We ran DFT-r2SCAN on BO4V (space group I-4) and found that its calculated density is 2.48 g/cm^3, its energy above the convex hull of competing phases is 15 meV atom⁻¹ and its cohesive energy per atom is 6.19 eV per atom.

We ran DFT-r2SCAN on Bi2Li3Rh2 (space group R3m) and found that its calculated density is 8.57 g/cm^3, its energy above the convex hull of competing phases is 83 meV atom⁻¹, its cohesive energy per atom is 3.25 eV per atom and its density of states at the Fermi level is 0.54 per eV per atom.